Calculated properties

* methylated amorphous SiO<sub>2</sub> with 2.8 Si-CH<sub>3</sub>/nm² and 1.4 OH/nm² (model of SiOCH), reaction O-H* + Ru(cymene)(chd) → O-Ru(cymene)(chd·H)* (Ru(cymene)(chd) = (1,3-cyclohexadiene)(p-cymene)ruthenium) at a full inhibitor layer of acetic acid (bound by AcOH + OH* → C2H3O2* + H2O; 0.7 per nm²), 1.45 nm² supercell, gas pressure 10 Pa: transition-state theory on r2SCAN+rVV10 (remark: not checked against measurements; from a constrained structure, not a true saddle; one patch of a glass that a learned potential made; the slab may have a lower form; with estimated vibrations) activation energy for reaction out of the adsorbed state from the Arrhenius equation at 250 °C 1.91 eV, log10 of the prefactor of the reaction from the adsorbed state in s⁻¹ at 250 °C 11.9, base-10 logarithm of the unimolecular rate constant from the adsorbed state in s⁻¹ at 250 °C -6.6, base-10 logarithm of the reverse rate coefficient in s⁻¹ at 250 °C -0.1, log₁₀ of the forward reaction rate per surface site (s⁻¹) at 250 °C, back reaction ignored -15.2
* silicon, Os interstitial, charge 0, spin 1, about Td symmetry, nucleus: Si with 4 Si at 2.35 to 2.36 Å, 4.51 Å from the atom with the most spin, mean of 12 alike: DD-PBE0 on HSE06 geometries Voronoi atomic spin population ρ 0.016 electrons
* gas-phase electron-impact dissociative ionization e + SiHCl → SiCl⁺ + H + 2e: ωB97M-V//ωB97X-D3(BJ) (remark: not checked against measurements) thermodynamic energy threshold E<sub>thr</sub> at 0 K 10.26 eV
* gas-phase dissociation ZrCl2(OiPr) → ZrCl2 + OiPr: PBE0-D3(BJ)//ωB97X-D3(BJ) (remark: not checked against measurements) bond dissociation energy at 0 K 5.19 eV